Calculated properties

r²SCAN+rVV10 predicts that a surface Si atom (bonded to Si and 2 Ge, and to C of the adsorbate; 1.5 Å below the adsorbate-free surface's top heavy atom) beside reacted AlEt3 (split into C4H11AlO (with OH from the slab, with no bond to the surface) and C2H5 (on Si)) on dimerized (100) face of Si0.5Ge0.5, each dimer carrying OH on its silicon atom and H on its germanium atom, with the OH groups zigzagging from side to side along the row (0.82 nm⁻² coverage) (remark: one random arrangement of the alloy; other products may be lower) has a bond length Si-Si of 2.37 Å, a shortest bond length Si-Ge of 2.41 Å, a longest bond length Si-Ge of 2.45 Å and a bond length Si-C (to the adsorbate) of 1.91 Å.